{"formula": "N at the Σ5 (210)[001] symmetric tilt grain boundary in fcc Ir", "case": "interstitial, 6.05 solute atoms per nm²", "xc": "PBEsol + Landauer transport", "remark": "the same calculation in r2SCAN missed its lab check on pure metals' clean boundaries", "ΔγGB (specific resistance change from the clean GB) [fΩ m²]": 0.243, "specific resistance [fΩ m²]": 0.693, "⟨R⟩, average electron reflection probability [%]": 58.9, "Landauer conductance per unit area [×10¹⁵ S/m²]": 0.8491}
{"formula": "tin on the Al sublattice at the Σ3 (112)[11̄0] symmetric tilt grain boundary in RuAl with the CsCl structure", "case": "1.15 solute atoms/nm²", "xc": "PBEsol + Landauer transport", "remark": "the same calculation in r2SCAN missed its lab check on pure metals' clean boundaries; may not be converged", "ΔγGB (specific resistance change from the clean GB) [fΩ m²]": -0.014, "specific resistance [fΩ m²]": 0.609, "⟨R⟩, average electron reflection probability [%]": 45.4, "Landauer conductance per unit area [×10¹⁵ S/m²]": 0.7461}
{"formula": "S at the Σ3 (111)[1-10] symmetric tilt grain boundary in bcc Mo", "case": "interstitial, 1.45 solute atoms per nm²", "xc": "PBEsol + Landauer transport", "remark": "the same calculation in r2SCAN missed its lab check on pure metals' clean boundaries; may not be converged", "ΔγGB (specific resistance change from the clean GB) [fΩ m²]": 0.036, "specific resistance [fΩ m²]": 0.808, "⟨R⟩, average electron reflection probability [%]": 50.3, "Landauer conductance per unit area [×10¹⁵ S/m²]": 0.6224}
{"formula": "Co at the (11-24)[1-100] symmetric tilt grain boundary in hcp Ru", "case": "substituting for Ru, 1.55 solute atoms per nm²", "xc": "PBEsol + Landauer transport", "remark": "the same calculation in r2SCAN missed its lab check on pure metals' clean boundaries; what a magnetic solute adds depends strongly on the functional; the functionals differ on the solute's moment; may not be converged; its magnetic state is unsure", "ΔγGB (specific resistance change from the clean GB) [fΩ m²]": -0.010, "specific resistance [fΩ m²]": 0.731, "⟨R⟩, average electron reflection probability [%]": 56.2, "Landauer conductance per unit area [×10¹⁵ S/m²]": 0.7683}
{"formula": "Sc at the Σ11 STGB (boundary plane (113), tilt axis [11̄0]) in fcc Rh", "case": "Rh-site substitution, solute areal density 2.78 nm⁻²", "xc": "LAK + Landauer transport", "remark": "the same calculation in r2SCAN missed its lab check on pure metals' clean boundaries; may not be converged", "ΔγGB (specific resistance change from the clean GB) [fΩ m²]": 0.168, "specific resistance [fΩ m²]": 0.354, "⟨R⟩, average electron reflection probability [%]": 45.8, "Landauer conductance per unit area [×10¹⁵ S/m²]": 1.294}
{"formula": "B impurity at the fcc Cu Σ9 (221)[11̄0] symmetric tilt GB", "case": "interstitially segregated, 2.61 solute atoms per square nanometre", "xc": "PBEsol + Landauer transport", "remark": "the same calculation in r2SCAN missed its lab check on pure metals' clean boundaries; may not be converged", "ΔγGB (specific resistance change from the clean GB) [fΩ m²]": 0.007, "specific resistance [fΩ m²]": 0.254, "⟨R⟩, average electron reflection probability [%]": 22.4, "Landauer conductance per unit area [×10¹⁵ S/m²]": 0.8842}
{"formula": "Co substituting for Al at the Σ3 (111)[1-10] symmetric tilt grain boundary in CsCl-type NiAl", "case": "1.76 solute atoms per nm²", "xc": "LDA + Landauer transport", "remark": "the same calculation in r2SCAN missed its lab check on pure metals' clean boundaries; what a magnetic solute adds depends strongly on the functional; may not be converged", "ΔγGB (specific resistance change from the clean GB) [fΩ m²]": 0.362, "specific resistance [fΩ m²]": 1.04, "⟨R⟩, average electron reflection probability [%]": 53.0, "Landauer conductance per unit area [×10¹⁵ S/m²]": 0.5096}
{"formula": "P substituting for Mo at the (112)[1-10] symmetric tilt grain boundary in C11b MoSi2", "case": "1.22 solute atoms per nm²", "xc": "LAK + Landauer transport", "remark": "the same calculation in r2SCAN missed its lab check on pure metals' clean boundaries; may not be converged; sensitive to the cell, as the crystal has few channels", "ΔγGB (specific resistance change from the clean GB) [fΩ m²]": 10.5, "specific resistance [fΩ m²]": 26.9, "⟨R⟩, average electron reflection probability [%]": 75.8, "Landauer conductance per unit area [×10¹⁵ S/m²]": 0.02814}
{"formula": "Cu substituting for Sc at the Σ11 (113)[1-10] symmetric tilt grain boundary in L12 Al3Sc", "case": "1.81 solute atoms/nm²", "xc": "PBEsol + Landauer transport", "remark": "the same calculation in r2SCAN missed its lab check on pure metals' clean boundaries; may not be converged", "ΔγGB (specific resistance change from the clean GB) [fΩ m²]": -0.16, "specific resistance [fΩ m²]": 1.56, "⟨R⟩, average electron reflection probability [%]": 47.2, "Landauer conductance per unit area [×10¹⁵ S/m²]": 0.3034}
{"formula": "Ir substituting for Al at the asymmetric 52.2° grain boundary (3 -4 0)/(2 -11 10) (Σ75) in CsCl-type IrAl", "case": "lowest arrangement found, 2.98 antisite atoms per nm²", "xc": "PBEsol + Landauer transport", "remark": "the same calculation in r2SCAN missed its lab check on pure metals' clean boundaries; includes any change in the boundary's own structure; may not be converged", "ΔγGB (specific resistance change from the clean GB) [fΩ m²]": -1.01}
{"formula": "B substituting for Si at the (011) twin boundary in C54 TiSi₂", "case": "3.53 solute atoms nm⁻², cell setting with a shortest and c longest", "xc": "LAK + Landauer transport", "remark": "the same calculation in r2SCAN missed its lab check on pure metals' clean boundaries; may not be converged", "ΔγGB (specific resistance change from the clean GB) [fΩ m²]": 0.014, "specific resistance [fΩ m²]": 0.829, "⟨R⟩, average electron reflection probability [%]": 33.8, "Landauer conductance per unit area [×10¹⁵ S/m²]": 0.4075}